Computed values

| Compound | Symmetry | Case | Theory | Average electron effective mass [m0] | experimental value |
|---|---|---|---|---|---|
| InSe (indium monoselenide) | - | two-dimensional crystal, +0.75% biaxial strain in its plane | DFT-LDA | 0.16 | - |
| CaSi<sub>6</sub>N<sub>8</sub> | Imm2, no. 44 | - | DFT (PBE) | 1.46 | - |
| AgAuO | Cmme | - | DFT (PBEsol) | 0.41 | - |
| TiO<sub>2</sub> (titanium dioxide) | P4<sub>2</sub>/nmc, no. 137 | at 8 GPa | DFT-LDA | 0.65 | TiO2 (anatase, I41/amd) at ambient pressure: electron mass 1 m_e (single crystal) |
| ZrGeO<sub>4</sub> (zirconium germanate) | P-4m2, no. 115 | - | DFT (PBE) | 0.26 | - |
| ordered WS<sub>1.75</sub>Se<sub>0.25</sub> | P3m1, no. 156 | +1% biaxial strain in the (0001) plane | GLLB-SC | 0.45 | - |
| ordered In<sub>0.5</sub>Ga<sub>0.5</sub>AlSe<sub>3</sub> | Cm, no. 8 | +2.4% biaxial strain in the (001) plane | DFT-LDA | 0.20 | - |
| Na<sub>2</sub>Zn<sub>2</sub>O<sub>3</sub> | P4<sub>3</sub>2<sub>1</sub>2, no. 96 | +1% biaxial strain in the (100) plane | r2SCAN meta-GGA | 0.29 | - |
| BiScSb<sub>2</sub>Te<sub>6</sub> | R3m, no. 160 | - | r²SCAN+D3(BJ) | 0.20 | - |
| HfSSe | - | two-dimensional crystal, +1.5% biaxial strain in its plane | DFT (PBE) | 0.42 | - |
| ordered In<sub>0.4</sub>Ga<sub>0.6</sub>P | C2, no. 5 | - | vdW-DF | 0.05 | - |
| ordered Cd<sub>0.25</sub>Mg<sub>0.25</sub>Zn<sub>0.5</sub>Se | P-42m, no. 111 | +0.8% biaxial strain in the (110) plane | PBE+D3(BJ) | 0.11 | - |
| ZrSiO<sub>4</sub> (zirconium silicate) | P2, no. 3 | - | DFT (PBEsol) | 1.86 | - |
| Ca4GeN4 | P21/c | +3% biaxial strain in the (010) plane, other dimensions held | r²SCAN+D3(BJ)-ATM | 0.35 | - |
| InGa<sub>3</sub>Al<sub>2</sub>N<sub>6</sub> | Cm, no. 8 | - | rSCAN | 0.22 | - |
| Sn4S5Se3 | P3m1 | +3% biaxial strain in the (0001) plane, other dimensions held | PBE+D3(BJ) | 0.38 | - |